DFT results

- CoSn2 in I4/mcm, +1% uniaxial strain along [100]: GGA-PBEsol density of states within about 0.2 eV of the Fermi energy 0.492 states/eV per atom, strain-induced change in total energy 1.028 meV atom⁻¹, uniaxial normal stress (compression negative) 1.984 GPa